Formula, Space group, Theory, Result
Si3BC3P, R3m, GW (G0W0@r2SCAN), calculated band gap 1.9 eV
InBe2Ir5Hf2, No. 127, r2SCAN, volume 15 Å³ per atom
Ni3ZnF8, No. 148, r2SCAN+U, volume 10 Å³ per atom
Cu4Pd4Ba5, No. 71, r2SCAN+rVV10, calculated band gap 0.0 eV